{"compound": "HoHg", "space_group": "Pm-3m", "system": "(111) surface, ending in half a plane of Hg over Ho", "method": "DFT-r2SCAN", "tensile surface stress averaged over directions [N/m]": 1.4}
{"compound": "Ir2AuZn3", "space_group": "No. 65", "system": "(131) facet, outermost layer Ir2AuZn3, subsurface Ir2AuZn3", "method": "DFT-r2SCAN", "tensile surface stress averaged over directions [N/m]": 3.7}